Simulation summary

compound	case	method	remark	core-level In 3d5/2 binding energy (from the vacuum level of the adsorbate-free surface, calibrated to one measured line) [eV]
hydroxylated bixbyite In2O3(111) substrate with 3.4 × 10¹⁴ bridging OH groups/cm²	surface In atom (bonded to 5 O; 1.3 Å below the adsorbate-free surface's top heavy atom) beside reacted SiMe3Cl (split into C3H9Si (on O) and Cl (on In)), coverage 0.56 per nm²	PBEsol ΔSCF on r²SCAN+rVV10 geometries	its lab check passed, but had no case like this; its calibration, in a metal, may not carry over; other products may be lower	448.43